First-principles data

crystal  method  remark  reaction barrier measured from the adsorbed reactant [eV]
elementary step Ru(CH3CH)* + * → Ru* + CH3CH* on Ru(10-11)  RPBE//rev-vdW-DF2  an earlier saddle may be higher  0.43